Crystal; Case; Functional; Remark; E_rel of the parent crystal (reference: bulk monoclinic P21/c) [meV per cation]
isolated slab with 3 metal-atom layers built from bulk Fm-3m ZrO2 in the (111) orientation; bare, held to its symmetry; HSE06 on r²SCAN+rVV10 geometries; not checked against measurements; 169.9
unsupported 4-cation-layer (001) slab cleaved from ferroelectric o-HfO2 (Pca21); polar axis c, with 2 × (O replaced by 2 F) on each face per 26 Å² cell, faces named by its polarization as cut; one-shot HSE06 on r²SCAN+rVV10 orbitals and geometries; not checked against measurements; 71.9
unsupported (101) nanosheet comprising 3 cationic layers of t-Hf0.5Zr0.5O2 (P42/nmc); indexed on a 3.6 × 3.6 × 5.2 Å cell, Hf and Zr in alternate planes, in-plane lattice relaxed, with areas as cut, bare; r²SCAN+rVV10; not checked against measurements; 94.9